corundum (Al₂O₃), interstitial hydrogen next to a silicon atom occupying an aluminum lattice site (Hᵢ–Si_Al), charge -1, spin 1/2, about C3 symmetry, nucleus: Al with 6 O at 1.78 to 1.99 Å, 3.94 Å from the atom with the most spin, mean of 3 alike
functional: PBEsol on HSE06 geometries
remark: the isotropic part lacks core polarization
a_iso(²⁷Al): 8.44 MHz
²⁷Al anisotropic hyperfine constant b (A∥ = a + 2b): 0.49 MHz

wurtzite AlN in P63mc, Ge on Al's site, charge 0, spin 1/2, about Cs symmetry, nucleus: Al with 4 N at 1.86 to 1.89 Å, 3.2 Å from the atom with the most spin
functional: DD-PBE0 on HSE06 geometries
remark: this charge is never the stable one; the isotropic part lacks core polarization
a_iso(²⁷Al): 20.6 MHz
²⁷Al anisotropic hyperfine constant b (A∥ = a + 2b): 2.02 MHz